DFT results

* Mo(acac)3 adsorbate on the (110) face of Mo bearing an adlayer of 24.0 boron atoms per square nanometer, 1.75 nm² cell, acac: acetylacetonate: rev-vdW-DF2 (remark: the search may have missed a lower arrangement of the layer) shortest bond from adsorbate C to surface B 1.64 Å, longest C-C bond length within the adsorbate 1.55 Å, longest Mo-O bond length within the adsorbate 2.12 Å, longest C-O bond length within the adsorbate 1.43 Å